Simulation summary

Formula	Space group	Theory	Result
VRh4Pt	Cmmm, no. 65	DFT (r2SCAN)	mean Bader effective charge QB of V 1.35 e; mean Bader effective charge QB of Rh -0.17 e; mean Bader effective charge QB of Pt -0.66 e
Ba3Cu2O4Cl2	Pmma, no. 51	r²SCAN+U	mean Bader effective charge QB of Ba 1.57 e; mean Bader effective charge QB of Cu 0.98 e; mean Bader effective charge QB of O -1.26 e; mean Bader effective charge QB of Cl -0.81 e